First-principles data

Crystal & Symmetry & Case & Functional & Remark & Result & lab value \\
\hline
KLiTa2O6 & R32 & - & DFT-PBE & - & volume per atom 12.2 Å3/atom & - \\
MnFeI$_4$ & - & sheet & hybrid DFT (HSE06) & not the ground state & largest atomic spin magnetic moment 4.564 μB & - \\
willemite-II Si$_3$N$_4$ & I$\bar{4}$3d, no. 220 & uniaxial strain ε = +0.75% along [111] & GFN1-xTB (tight binding) & - & calculated band gap 4.57 eV & unstrained Si3N4 (amorphous): band gap 5.0 eV (approximate value) \\
Mo$_4$AlSe$_8$ & F$\bar{4}$3m, no. 216 & - & PET-OMat-S (machine-learned potential) & - & VRH shear modulus G 41.55 GPa; VRH-averaged elastic modulus E 105.2 GPa; elastic modulus C$_{11}$ 123.6 GPa; elastic modulus C$_{12}$ 50.56 GPa; elastic modulus C$_{44}$ 45.30 GPa; Poisson's ratio (Voigt–Reuss–Hill average) 0.266 & - \\